Calculated properties

crystal & symmetry & system & method & enthalpy of formation [eV atom⁻¹] \\
\hline
La0.9Y0.1NbO4 & C2/c & random alloy & DFT (r2SCAN) & -3.4 \\